HSE run on Y2PtTe (R-3m) finished: theoretical bandgap = 0.00 eV